DFT-r2SCAN predicts that orthorhombic ordered PtSn0.5Ge0.5 (Pmmn, No. 59) has a V/N of 18.7 Å^3/atom.